Simulation summary

orthorhombic PbHg2F6 (Immm) | hybrid DFT (HSE06) | theoretical bandgap energy 3.4 eV
monoclinic Ba2Ti2Te5 (Pm) | DFT (r2SCAN) | volume 34 Å³ per atom
tetragonal Rb2SrTc2O5F2 (I4/mmm) | hybrid DFT (HSE06) | theoretical minimum vertical gap between the valence and conduction bands 2.86 eV
cubic SnS (P213), light: lamp, lifetime: 1, gap: HSE06, bands: semilocal | HSE06, with r²SCAN's spin-orbit correction | theoretical band gap Eg in the photovoltaic cell 2.07 eV [experimental value: SnS (orthorhombic, Pnma): band gap = 1.09 eV (300 K, direct)]
orthorhombic BaSrTiF6 (Imm2) | r²SCAN+U (remark: the magnetic order is undecided) | net spin moment 0.2 μB/atom
orthorhombic CsK2LiGe4 (011) (Pnma) | DFT (r2SCAN) (remark: perhaps lowered by a distortion) | specific surface energy 0.3 J m⁻²
SrScO2 (P4/mmm) | DFT (r2SCAN) | formation energy per atom -3.0 eV atom⁻¹
cubic K2Sn2Se3 (P213) | rev-vdW-DF2 | volume 31 Å³ per atom
Mn8Ge (I4/mmm) | DFT (r2SCAN) | theoretical density 6.60 g/cm³ | signed distance to the hull of all other phases (positive above) 31 meV atom⁻¹ | cohesive energy Ec 3.34 eV atom⁻¹ | density of states at the Fermi energy 0.56 per eV per atom
CuGa2Si2 (P-3m1) | DFT (r2SCAN) | volume 18 Å³ per atom
orthorhombic SrCaSi (Pnma) | DFT (r2SCAN) | theoretical density 2.85 g/cm³ | signed distance to the hull of all other phases (positive above) -20 meV atom⁻¹ | cohesive energy Ec 3.40 eV atom⁻¹
hexagonal Sr4ON2 (P63/mmc) | DFT (r2SCAN) | theoretical density 4.06 g/cm³ | signed distance to the hull of all other phases (positive above) 135 meV atom⁻¹ | cohesive energy Ec 4.00 eV atom⁻¹ | density of states at the Fermi energy 0.61 per eV per atom